Simulation summary

## Hf5C2N3 [R-3m]
DFT-r2SCAN results
density of states within about 0.2 eV of the Fermi energy: 0.219 states/eV per atom

## zirconium monogermanide(001) [Fm-3m], 5.4-Å-thick slab
DFT-PBEsol results
density of states within about 0.2 eV of the Fermi energy: 0.418 states/eV per atom

## vanadium dioxide(R), (100) slab, 4.6-Å-thick slab
DFT-PBE results
density of states within about 0.2 eV of the Fermi energy: 0.419 states/eV per atom
DOS spin polarization near E_F: 99.80 %
largest local spin magnetic moment μ_spin: 1.023 Bohr magnetons

## Ru2NbTi [P4/mmm]
DFT-PBE results
density of states within about 0.2 eV of the Fermi energy: 0.798 states/eV per atom
Fermi velocity averaged over the Fermi surface: 3.381 10⁵ m/s

## MnNi4 [I4/mmm], (110) surface, 6.9 Å film
vdW-DF results
remark: doubtful
density of states within about 0.2 eV of the Fermi energy: 1.970 states/eV per atom

## ordered WGe0.5Si1.5 [Amm2]
DFT-PBEsol results
density of states within about 0.2 eV of the Fermi energy: 0.116 states/eV per atom

## AlNbN2 [R-3m]
DFT (LDA) results
density of states within about 0.2 eV of the Fermi energy: 0.224 states/eV per atom

## face-centered cubic copper(111), 12.6-Å-thick slab
PBE+D3 results
density of states within about 0.2 eV of the Fermi energy: 0.308 states/eV per atom

## CuBa2O3 [Immm]
PBE+D3(BJ) results
density of states within about 0.2 eV of the Fermi energy: 0.114 states/eV per atom

## Ti2CN(11-20) [R-3m], 6.1-Å-thick slab
vdW-DF results
density of states within about 0.2 eV of the Fermi energy: 0.588 states/eV per atom

## NiSiAs [F-43m], (110) surface, 9.9 Å film
DFT-r2SCAN results
density of states within about 0.2 eV of the Fermi energy: 0.427 states/eV per atom

## ZnPd [R-3m]
DFT (LDA) results
density of states within about 0.2 eV of the Fermi energy: 0.372 states/eV per atom
Fermi velocity averaged over the Fermi surface: 8.037 10⁵ m/s

## ScVNO [R3m], (11-20) surface, 7.5 Å film
DFT-PBE results
remark: doubtful
density of states within about 0.2 eV of the Fermi energy: 0.678 states/eV per atom

## D024 Pd3Hf(0001), 20.9-Å-thick slab
DFT-PBE results
density of states within about 0.2 eV of the Fermi energy: 0.144 states/eV per atom

## AuHf2(001) [I4/mmm], 5.8-Å-thick slab
DFT-PBEsol results
density of states within about 0.2 eV of the Fermi energy: 2.009 states/eV per atom

## Al4Cu2Ni(11-20) [R3m], 4.1-Å-thick slab
DFT-PBE results
remark: doubtful
density of states within about 0.2 eV of the Fermi energy: 0.721 states/eV per atom

## gold(111) [Im-3m], 9.4-Å-thick slab
DFT (LDA) results
density of states within about 0.2 eV of the Fermi energy: 0.348 states/eV per atom

## Pd4Se(001) [P-421c], 5.6-Å-thick slab
DFT-r2SCAN results
density of states within about 0.2 eV of the Fermi energy: 0.774 states/eV per atom

## Nb3AsP2(010) [Imm2], 15.2-Å-thick slab
AM05 results
density of states within about 0.2 eV of the Fermi energy: 0.485 states/eV per atom

## AlZnMn2(110) [P4/mmm], 7.7-Å-thick slab
DFT (LDA) results
density of states within about 0.2 eV of the Fermi energy: 0.875 states/eV per atom
DOS spin polarization near E_F: -28.10 %
largest local spin magnetic moment μ_spin: 3.025 Bohr magnetons

## L12 CdPt3(111), 9.2-Å-thick slab
DFT-PBEsol results
density of states within about 0.2 eV of the Fermi energy: 1.028 states/eV per atom

## Ti5ZrN6(100) [C2/m], 12.8-Å-thick slab
DFT-PBEsol results
density of states within about 0.2 eV of the Fermi energy: 0.418 states/eV per atom

## Ca2N [R-3m], (11-20) surface, 8.9 Å film
r2SCAN+D3(BJ) results
density of states within about 0.2 eV of the Fermi energy: 0.309 states/eV per atom

## orthorhombic nickel germanide(001) [Pnma], 8.5-Å-thick slab
WC results
remark: doubtful
density of states within about 0.2 eV of the Fermi energy: 0.508 states/eV per atom

## Mg3Cd, (111) film, about 8 Å thick
DFT (LDA) results
remark: doubtful
density of states within about 0.2 eV of the Fermi energy: 0.546 states/eV per atom

## B2 CoAl [Pm-3m], (110) surface, 6.0 Å film
DFT (LDA) results
density of states within about 0.2 eV of the Fermi energy: 0.946 states/eV per atom

## Ga4In2Au3 [P-3m1]
PBE+D3(BJ) results
density of states within about 0.2 eV of the Fermi energy: 0.323 states/eV per atom

## InAgAu3(11-20) [P3m1], 4.6-Å-thick slab
DFT (LDA) results
remark: doubtful: the k-mesh, or the interpolation on it, may be too coarse
density of states within about 0.2 eV of the Fermi energy: 0.274 states/eV per atom

## ordered Hf0.5Ti0.5Si(010) [P21/m], 5.5-Å-thick slab
DFT-PBEsol results
density of states within about 0.2 eV of the Fermi energy: 0.524 states/eV per atom

## SnSi2CGe2(100) [Imm2], 5.4-Å-thick slab
DFT-PBEsol results
density of states within about 0.2 eV of the Fermi energy: 0.312 states/eV per atom

## Al3NiPtTi(010) [Amm2], 5.8-Å-thick slab
WC results
density of states within about 0.2 eV of the Fermi energy: 0.624 states/eV per atom

## TiWO4(001) [P21/c], 7.5-Å-thick slab
DFT-r2SCAN results
density of states within about 0.2 eV of the Fermi energy: 0.402 states/eV per atom